Calculated properties

Compound & Space group & Functional & Result \\
\hline
MoNi9Sb2 & P4/mmm & MACE-MPA-0 (machine-learned potential) & elastic stiffness constant C44 73.01 GPa; Poisson's ratio from the Hill-averaged bulk and shear moduli 0.324; polycrystalline longitudinal sound velocity 5.225 km s⁻¹; S-wave velocity of the polycrystalline material 2.664 km s⁻¹; Debye temperature ΘD from the average sound velocity 381.4 K \\
SrCdO₂ & P4/mmm & MACE-MPA-0 (machine-learned potential) & elastic stiffness constant C44 55.73 GPa; Poisson's ratio from the Hill-averaged bulk and shear moduli 0.257; polycrystalline longitudinal sound velocity 5.312 km s⁻¹; S-wave velocity of the polycrystalline material 3.038 km s⁻¹; Debye temperature ΘD from the average sound velocity 402.4 K \\
IrRuNi₄Al₆ & I4mm & PET-OMat-S (machine-learned potential) & elastic stiffness constant C44 121.1 GPa; Poisson's ratio from the Hill-averaged bulk and shear moduli 0.309; polycrystalline longitudinal sound velocity 6.053 km s⁻¹; S-wave velocity of the polycrystalline material 3.182 km s⁻¹; Debye temperature ΘD from the average sound velocity 454.8 K \\
EuPt5 & P6/mmm & PET-OMat-S (machine-learned potential) & elastic stiffness constant C44 71.68 GPa; Poisson's ratio from the Hill-averaged bulk and shear moduli 0.312; polycrystalline longitudinal sound velocity 3.936 km s⁻¹; S-wave velocity of the polycrystalline material 2.059 km s⁻¹; Debye temperature ΘD from the average sound velocity 257.8 K \\
Ca₄BiSe₂Cl & I4/mmm & MACE-MPA-0 (machine-learned potential) & elastic stiffness constant C44 19.61 GPa; Poisson's ratio from the Hill-averaged bulk and shear moduli 0.236; polycrystalline longitudinal sound velocity 4.224 km s⁻¹; S-wave velocity of the polycrystalline material 2.484 km s⁻¹; Debye temperature ΘD from the average sound velocity 268.0 K \\
Zr₃Si₄C₇ & R3m & SevenNet-0 (machine-learned potential) & elastic stiffness constant C44 31.32 GPa; Poisson's ratio from the Hill-averaged bulk and shear moduli 0.357; polycrystalline longitudinal sound velocity 7.844 km s⁻¹; S-wave velocity of the polycrystalline material 3.695 km s⁻¹; Debye temperature ΘD from the average sound velocity 527.9 K \\
Sc₂RhCu & Fm3̄m & GGA-PBEsol & elastic stiffness constant C44 51.94 GPa; Poisson's ratio from the Hill-averaged bulk and shear moduli 0.341; polycrystalline longitudinal sound velocity 5.298 km s⁻¹; S-wave velocity of the polycrystalline material 2.604 km s⁻¹; Debye temperature ΘD from the average sound velocity 342.8 K \\
K₂Cu & P6/mmm & GGA-PBEsol & elastic stiffness constant C44 1.66 GPa \\